NbTi₅C₆ in No. 164; r²SCAN; lattice parameter a: 3.083 Å; cell length c: 15.07 Å; volumetric mass density: 5.414 g/cc; average nearest-neighbor distance: 2.171 Å; minimum distance from C to its nearest neighbors: 2.159 Å; longest C–X distance (X = first-shell neighbor): 2.207 Å